Simulation summary

HSE06 predicts that iron at the carbon position in orthorhombic CN4Si2 in Aea2 has a distance from the Fe atom to its nearest neighbour, N (charge +1) of 1.70 Å, a displacement of the Fe atom from the lattice site (charge +1) of 1.06 Å, a distance from the Fe atom to its nearest neighbour, N (charge 0) of 1.70 Å, a displacement of the Fe atom from the lattice site (charge 0) of 1.06 Å, a distance from the Fe atom to its nearest neighbour, N (charge -1) of 1.74 Å and a displacement of the Fe atom from the lattice site (charge -1) of 0.95 Å.

HSE06 predicts that the iron interstitial in orthorhombic N5Ta3 in Cmcm has a distance from the Fe atom to its nearest neighbour, N (charge +4) of 1.86 Å, a distance from the Fe atom to its nearest neighbour, N (charge +3) of 2.17 Å, a distance from the Fe atom to its nearest neighbour, N (charge +2) of 2.24 Å and a distance from the Fe atom to its nearest neighbour, N (charge +1) of 2.25 Å.